Simulation summary

[HSE06 hybrid DFT] Al3CoRu2 (100) surface (P4/nmm, No. 129), slab thickness = 10.4 Å: computed VBM–CBM gap = 0.0 eV
[DFT (PBEsol)] Al2FeTa6 (P-62m, No. 189): cell volume per atom = 16 Å^3/atom
[optB88-vdW] La2Ir3NiP4 (P-4m2): average DOS within approximately ±0.4 eV of the Fermi level = 0.565 states/eV per atom
[r2SCAN meta-GGA] In2Al2Mo2Sc (Imm2, No. 44): ΔHf = -0.2 eV atom⁻¹
[SOGGA] CrNb3 (110) surface (Fm-3m, No. 225), slab thickness = 11.2 Å: average DOS within approximately ±0.2 eV of the Fermi level = 1.172 states/eV per atom
[HSE06 hybrid DFT] AuYSrSe3 (010) surface (P21/m, No. 11), slab thickness = 10.2 Å: computed VBM–CBM gap = 2.1 eV
[WC] Sn2Rh3Sc2 (R3m, No. 160), Si atom occupying a Sn lattice site (11-fold site), substitution level 1/8 (remark: doubtful: it includes the strain energy of another functional's geometry): substitution energy E_sub = 0.1 eV
[HSE06 hybrid DFT] Y2Ni6B (Fm-3m), (111) surface, 17.8 Å film (remark: doubtful: the average over energy may be far from the value at the Fermi level itself, and can even change the other way): average DOS within approximately ±0.2 eV of the Fermi level = 0.417 states/eV per atom
[HISS] NiCa2 (001) surface (Cmcm, No. 63), slab thickness = 7.9 Å: average DOS within approximately ±0.2 eV of the Fermi level = 0.629 states/eV per atom
[HISS] RuCr2V3 (110) surface (P4/mmm, No. 123), slab thickness = 8.2 Å: computed VBM–CBM gap = 0.0 eV
[r2SCAN meta-GGA] La8As4PSe3 (R-3m, No. 166), Sr atom occupying a La lattice site (next to 3 As and 3 Se), substitution level 1/16: substitution energy E_sub = 0.3 eV
[r2SCAN meta-GGA] HfN (hafnium nitride) (P63/mmc, No. 194), (10-10) facet, slab thickness = 10.8 Å: mean NN distance = 2.216 Å, slab thickness d between the centres of the outermost atoms = 9.513 Å, minimum interatomic distance = 2.170 Å
[HSE06 hybrid DFT] Rh3WMg2 (P4/mmm, No. 123), Sn atom occupying a Mg lattice site, substitution level 1/8: substitution energy E_sub = -0.9 eV
[DFT (PBEsol)] AgSr2Ge2 (C2/m, No. 12): length of lattice vector a = 11.13 Å, unit-cell parameter b = 4.629 Å, c = 11.25 Å
[r2SCAN meta-GGA] Ga2Mg2S2Se3, Cl atom occupying a S lattice site in a sheet, 12.5% Cl doping: geometric thickness (center to center of the outermost atoms) = 12.47 Å, avg. dopant–NN distance = 2.579 Å, relative change in area per atom = 1.020 %
[HSE06 hybrid DFT] GaPt2Mg (P4/mmm, No. 123), neutral Mg on the Pt site, 32 atoms per supercell: average DOS within approximately ±0.4 eV of the Fermi level = 0.233 states/eV per atom
[DFT (PBEsol)] Rh3Ir7 (C2/m, No. 12): ΘD (elastic) = 460.2 K
[r²SCAN+D3(BJ)] AlIn3Se6 (Cm, No. 8), Hg atom occupying an In lattice site (4-fold site), substitution level 1/12: length of lattice vector a = 6.882 Å, unit-cell parameter b = 3.913 Å, c = 19.35 Å, average distance from the dopant site to its 4 nearest neighbors = 2.700 Å, relative change in volume per atom = -0.073 %
[optPBE-vdW] IrZn8, (100) film, about 8 Å thick ({110} on the underlying cubic axes): average DOS within approximately ±0.2 eV of the Fermi level = 0.322 states/eV per atom
[DFT-LDA] GaInSSe (P3m1, No. 156), 2D sheet, 2-layer-thick film: ionization energy = 6.0 eV
[DFT (PBEsol)] Al3GaIn2P6 (Pm, No. 6), neutral Al vacancy (site 1 of 3), 24 atoms per supercell (remark: doubtful): net spin magnetization integrated over the cell = 0.084 μ_B, maximum local spin moment = 0.026 μ_B
[HSE06 hybrid DFT] Cs3RbRhO4 (Cm): mass per unit volume = 4.941 g cm⁻³, mean NN distance = 2.353 Å, length of lattice vector a = 10.42 Å, unit-cell parameter b = 6.680 Å, c = 6.734 Å, conventional unit-cell parameter β = 111.0 degrees
[PET-OMat-S (machine-learned potential)] Cu2NiRh (R-3m, No. 166): ΔHf = 0.1 eV atom⁻¹
[LAK] VTaNb2Ge4Sb4 (I4mm, No. 107) (remark: doubtful: it includes the strain energy of another functional's geometry): ΔHf = -0.2 eV atom⁻¹
[DFT (PBEsol)] Ga22Li2Ge3 (P1, No. 1), close dopant pair (remark: doubtful: the cells may differ in a second way, such as a distortion that only some of them made, so their differences needn't come from the stated change): defect pairing energy (negative when pairing is favourable) = -0.445 eV
[r²SCAN+D3(BJ)] GaAgSc (10-10) surface (P-62m, No. 189), slab thickness = 19.2 Å (remark: doubtful): average DOS within approximately ±0.2 eV of the Fermi level = 0.481 states/eV per atom
[SevenNet-0 (machine-learned potential)] NbWPd2Si2 (P21/m): cell volume per atom = 15 Å^3/atom
[DFT (PBEsol)] Zn5MgSe4Te2 (10-10) surface (P31m, No. 157), slab thickness = 18.5 Å: EA = 3.8 eV
[r2SCAN meta-GGA] AuYSi (P63/mmc, No. 194), Ga atom occupying a Si lattice site, substitution level 1/8: length of lattice vector a = 4.280 Å, c = 7.842 Å, average distance from the dopant site to its 3 nearest neighbors = 2.512 Å, relative change in volume per atom = 0.100 %
[HSE06 hybrid DFT] Ga4Co2Hf3 (P3, No. 143), neutral Co vacancy (next to 6 Ga and 3 Hf), 27 atoms per supercell: average DOS within approximately ±0.4 eV of the Fermi level = 0.341 states/eV per atom
[MEAM (force field)] Pt3V (0001) surface (P63/mmc, No. 194), slab thickness = 6.7 Å: γ_surf = 2.0 J/m2
[r2SCAN meta-GGA] BiLa2O2 (I4/mmm, No. 139), Ca atom occupying a Bi lattice site, substitution level 1/5: length of lattice vector a = 4.153 Å, c = 14.12 Å, average distance from the dopant site to its 20 nearest neighbors = 3.857 Å, relative change in volume per atom = 2.935 %